Calculated properties

[LDA] CaCl2-type germanium oxide, neutral vacant O site, biaxially strained by -1% in the (100) plane, supercell of 24 atoms, germanium-rich: energy of formation = 2.22 eV
[BLYP] ilmenite NiTiO3 (R-3) (remark: not the ground state): largest single-site spin moment (m_max) = 1.512 Bohr magnetons; vs measured: ordered moment = 2.25 μB (ilmenite, for Ni)